Calculations on Hf2LaNaO6 (P4/mmm, no. 123) (at 9 GPa) with MACE-MPA-0 (machine-learned potential) yield a V/N of 13.2 A^3/atom. With rigid-ion Morse (force field), we obtain for O5Sc2Zn2 (P6_3/mmc, no. 194) a V/N of 12.4 A^3/atom. Calculations on Au2CuSn3 (P6_3/mmc, no. 194) (-0.75% biaxial strain parallel to (0001)) with r²SCAN yield a V/N of 21.3 A^3/atom. Calculations on CoCu (P3m1, no. 156) with PBE yield a V/N of 11.4 A^3/atom.